Computed values

cubic Ti6IrIn (space group Pm-3, no. 200), 193Ir Mössbauer spectrum | DFT (r2SCAN) | Ir Mössbauer isomer shift with respect to iridium metal: 1.73 mm/s